At the GGA-PBEsol level, MnCaGe2O7 (C2, #5) shows a computed largest spacing between adjacent energy levels near the Fermi level of 1.129 eV and a computed E_LUMO − E_HOMO of 1.129 eV.

At the sX-LDA level, ordered Ga0.5Al0.5P0.5As0.5 (P3m1, #156) shows a computed largest spacing between adjacent energy levels near the Fermi level of 1.665 eV and a computed E_LUMO − E_HOMO of 1.665 eV.

According to GGA-PBEsol, O substituting for F (next to 2 Ni and 1 Zn) in SrNi2ZnF8 (Cmmm) (1 in 32) (remark: doubtful: two programs disagree under PBEsol) has a computed largest spacing between adjacent energy levels near the Fermi level of 0.571 eV and a computed E_LUMO − E_HOMO of 0.164 eV.

At the r2SCAN+D3(BJ) level, a neutral H interstitial in Mo2S3Te (P2/m) (24-atom cell) shows a computed largest spacing between adjacent energy levels near the Fermi level of 0.413 eV and a computed E_LUMO − E_HOMO of 0.000 eV.

At the HSE level, S_N in Ga2MgGeN4 (I-42m, #121) (substituted fraction x = 1/20) shows a computed largest spacing between adjacent energy levels near the Fermi level of 3.105 eV and a computed E_LUMO − E_HOMO of 0.000 eV.

At the r2SCAN+D3(BJ) level, Ge_As (6-fold site) in CuAs3O8 (C2/m, #12) (substituted fraction x = 1/12) shows a computed largest spacing between adjacent energy levels near the Fermi level of 0.372 eV and a computed E_LUMO − E_HOMO of 0.000 eV.

At the HSE level, Se_Br (site 1 of 3) in MoBr4 (C2/m, #12) (substituted fraction x = 1/24) shows a computed largest spacing between adjacent energy levels near the Fermi level of 0.605 eV, a computed E_LUMO − E_HOMO of 0.605 eV, a net spin magnetic moment per cell of 5 μB and a largest local spin magnetic moment μ_spin of 1.102 μB.

According to DD-r2SCANH, As substituting for S (site 2 of 2) in Na3BS3 (C2/c) (1 in 12) has a computed largest spacing between adjacent energy levels near the Fermi level of 2.927 eV, a computed E_LUMO − E_HOMO of 2.927 eV, a net spin magnetic moment per cell of 1 μB and a largest local spin magnetic moment μ_spin of 0.256 μB.

According to HSE, ordered LiCl0.75Br0.25 (Pm-3m, #221) has a computed largest spacing between adjacent energy levels near the Fermi level of 7.329 eV and a computed E_LUMO − E_HOMO of 7.329 eV.

At the GGA-PBEsol level, HgCu2SiS2Se2 (Fmm2, #42) shows a computed largest spacing between adjacent energy levels near the Fermi level of 0.346 eV and a computed E_LUMO − E_HOMO of 0.346 eV.

According to HSE, Sb_Si (site 4 of 4) in SiO2 (C2, #5) (x_Sb = 5%) has a computed largest spacing between adjacent energy levels near the Fermi level of 3.222 eV, a computed E_LUMO − E_HOMO of 2.237 eV, a net spin magnetic moment per cell of 1 μB and a largest local spin magnetic moment μ_spin of 0.371 μB. As measured, undoped SiO2 (amorphous, fused silica) has a band gap of 9.0 eV (298 K).

According to r2SCAN+D3(BJ), O_N (site 4 of 4) in Al2Ga3InN6 (Pmm2, #25) (x_O = 4.17%) has a computed largest spacing between adjacent energy levels near the Fermi level of 1.599 eV and a computed E_LUMO − E_HOMO of 0.000 eV.